crystal	space group	theory	result
tetragonal DyNi2B2C (dysprosium nickel borocarbide)	I4/mmm	r2SCAN meta-GGA	carbon 2p occupation number per atom 3.3; band center ε_2p − E$_{F}$ of occupied C states -5.06 eV
Y$_{4}$GeAsS$_{2}$	P2/m	r2SCAN meta-GGA	Y 4d projected DOS at the Fermi level (states/eV per Y atom) 0.33; Ge 4s projected DOS at the Fermi level (states/eV per Ge atom) 0.001; Ge 4p projected DOS at the Fermi level (states/eV per Ge atom) 0.11; As 4s projected DOS at the Fermi level (states/eV per As atom) 0.002; As 4p projected DOS at the Fermi level (states/eV per As atom) 0.063; S 3p projected DOS at the Fermi level (states/eV per S atom) 0.046
GaNiCu$_{2}$S$_{4}$	I-42m	HSE06 hybrid DFT	calculated E$_{g}$ 0.12 eV
CuPt$_{3}$Co$_{2}$	P4/mmm	r2SCAN meta-GGA	volume-normalised absorption cross-section of a small spherical particle in water over 400–700 nm 13 μm²/μm³; volume-normalised absorption cross-section of a small spherical particle in water over 700–1350 nm 3.6 μm²/μm³
CdO$_{2}$Cl$_{2}$	C2/m	r2SCAN+rVV10 shifted to the HSE06 gap	refractive index extrapolated to infinite wavelength 1.67; electronic part of the relative permittivity (ε$_{el}$) 2.79; n(589 nm) 1.69; double refraction at long wavelengths 0.128; birefringence value (Δn) at λ = 589 nm 0.136; Abbe number (ν$_{d}$) 47
V$_{2}$CuBaNa$_{2}$O$_{8}$	C2/c	r2SCAN shifted to the HSE06 gap	direct optical absorption onset E$_{onset}$ at 1 μm⁻¹ 3.92 eV; calculated absorption threshold measured from the band-gap energy 0.00 eV; direct optical absorption onset E$_{onset}$ at 10 μm⁻¹ 4.69 eV; direct contribution to the absorption coefficient at 589 nm 0.00 per μm; ideal solar cell efficiency η (thickness L = 0.5 μm, direct absorption) 0.1 %
Pd$_{6}$WV	P-6m2	r2SCAN meta-GGA	ε$_{2}$ at 3 eV excluding the intraband (Drude) term 21; ε$_{2}$ at 5 eV excluding the intraband (Drude) term 6.6
CoScC	C2/m	r2SCAN meta-GGA	Drude plasma energy ħΩ_p 3.35 eV; v$_{F}$,rms 3.82 ×10⁵ m/s; ρλ 17.0 ×10⁻¹⁶ Ω m²; ħω_p,min 2.27 eV; largest principal value of ω$_{p}$ 4.43 eV; ρλ along the most favorable axis 10.1 ×10⁻¹⁶ Ω m²
C11H9F3RuS	P-1	r2SCAN+rVV10	average Bader volume per Ru atom 17.7 Å3; average Bader volume per C atom 9.9 Å3; average Bader volume per H atom 6.4 Å3; average Bader volume per S atom 27.7 Å3; average Bader volume per F atom 16.0 Å3
GaCo$_{6}$Sc$_{12}$	Im-3	r2SCAN meta-GGA	normalized volume derivative of the magnetic moment, (V/M)(dM/dV) 4.35; bulk modulus (K) 75.1 GPa
CdHgCl$_{4}$	C2/m	r2SCAN+rVV10	effective electron mass in the b direction 0.40 m0; m$_{e}$* at 20° from c 0.41 m0; electron effective mass at 20° from the normal to the bc plane 0.55 m0
C$_{10}$H$_{22}$MgO$_{2}$	C2/c	r2SCAN+rVV10	average Mg Bader charge 1.67 e; average H Bader charge 0.00 e; average C Bader charge 0.07 e; average O Bader charge -1.19 e